DFT results

The (101) surface of alpha-CuAlBr4 (P-42c) (15.0 Å film) was studied in HSE12, where its ionization energy equals 7.27 eV.